First-principles data

Within revTPSS, Nb3MoRu2 (P4/mmm) (+0.75% uniaxial strain along [001]) is found to have a strain energy of 0.659 meV atom⁻¹ and a uniaxial stress (tension positive) of 2.159 GPa. Within r²SCAN, MnN (I4/mmm) (-1% biaxial strain in the (001) plane) is found to have a volume of 9 A^3/atom.